First-principles data

Q: What does r2SCAN+rVV10 with HSE06 band edges give for a film of Pnnm InS (101) on Pn-3m Cu2O (111)?
A: The valence offset (film less substrate) is -0.434 eV and the conduction offset (film less substrate) is -0.498 eV.